First-principles data

Calculations on the Σ21 (541)[-111] symmetric tilt grain boundary in fcc Ir with r2SCAN yield a minimum Ir-Ir distance of 2.39 Å.